{"compound": "CuBSeS", "space_group": "Cc", "method": "the RPA on the bulk modulus (on r2SCAN's orbitals)", "B_RPA [GPa]": 109}
{"compound": "CoGa2O4", "space_group": "Fd-3m", "method": "r2SCAN+U", "ΔHf [eV per atom]": -1.96}
{"compound": "CuMnVO4", "space_group": "Cmcm", "method": "r2SCAN+U", "shear modulus [GPa]": 43, "Young's modulus E [GPa]": 116}
{"compound": "HfTa2B6", "space_group": "P6/mmm", "system": "(11-21) surface", "method": "r2SCAN", "E_surf [J/m²]": 2.01}
{"compound": "SrZrF6", "space_group": "Cmme", "method": "r2SCAN", "mass per unit volume [g/cm^3]": 4.41, "energy above the convex hull of competing phases [meV/atom]": -9, "cohesive energy [eV per atom]": 5.76}
{"compound": "NiZn3", "space_group": "I4/mmm", "method": "r2SCAN", "mass per unit volume [g/cm^3]": 8.42, "energy above the convex hull of competing phases [meV/atom]": 33, "cohesive energy [eV per atom]": 2.44, "density of states at the Fermi level [per eV per atom]": 0.26}
{"compound": "Ti2GaC MAX phase", "space_group": "P6_3/mmc", "method": "the RPA on the bulk modulus (on r2SCAN's orbitals)", "B_RPA [GPa]": 148}
{"compound": "zinc hexafluorostannate", "space_group": "R-3", "method": "the RPA on formation and cohesion (on r2SCAN's orbitals)", "E_coh (RPA) [eV per atom]": 3.72}
{"compound": "Bi2(SeO3)2(SeO4)", "space_group": "C2/c", "method": "HSE06", "calculated energy gap [eV]": 4.98}
{"compound": "ilmenite TiSnO3", "method": "AMSET (on r2SCAN's bands)", "electron drift mobility in the PV cell [cm²/(V s)]": 21.8, "hole drift mobility in the PV cell [cm²/(V s)]": 146.4}
{"compound": "Li3SrPd", "space_group": "P2_1/m", "method": "r2SCAN", "ΔHf [eV per atom]": -0.23}
{"compound": "Ga8Sb7P", "space_group": "F-43m", "method": "HSE06", "remark": "without spin-orbit coupling", "calculated energy gap [eV]": 0.27}